DFT results

## zinc-blende CdS in F-43m, platinum replacing cadmium
DD-RSH-CAM results
highest stable charge state: 1 e
minimum stable charge state: -1 e

## ordered In0.5Al0.5P in P-4m2, strontium replacing indium
HSE06 results
remark: a charge may not be stable; not checked against measurements
highest stable charge state: 2 e

## rhombohedral BaTiO3 in R3m, Rh on Ba's site
DD-RSH-CAM results
remark: a further charge may be stable
highest stable charge state: 3 e
minimum stable charge state: -1 e

## ordered Ga0.875Al0.125As in F-43m, carbon replacing arsenic, site 16e of an ordered alloy, neighbours 1×Al and 3×Ga, ⟨d⟩ = 2.45 Å
HSE06 results
remark: not checked against measurements
highest stable charge state: 0.00 e
minimum stable charge state: -1 e

## ordered In0.75Al0.25As in P-43m, strontium replacing aluminum, alloy with an ordered atomic arrangement
r2SCAN+rVV10 with HSE06 band edges results
remark: a further charge may be stable; this method missed its lab check
highest stable charge state: 0.00 e
minimum stable charge state: -1 e

## ordered Hf0.5Zr0.5O2 in P-1, potassium replacing hafnium, alloy with an ordered atomic arrangement
HSE06 results
remark: a further charge may be stable
highest stable charge state: 1 e
minimum stable charge state: -3 e

## rhombohedral Bi2Se3 in R-3m, sodium replacing bismuth
HSE06 results
remark: a charge may not be stable; a further charge may be stable; this method missed its lab check
highest stable charge state: 2 e
minimum stable charge state: -2 e

## ordered Mg0.75Cd0.25Te in P-43m, indium replacing cadmium, alloy with an ordered atomic arrangement
HSE06 results
remark: this method missed its lab check
highest stable charge state: 1 e
minimum stable charge state: -1 e